[r2SCAN+rVV10] In4S3 [Pnnm], (010) surface: ionization potential (IP) = 5.21 eV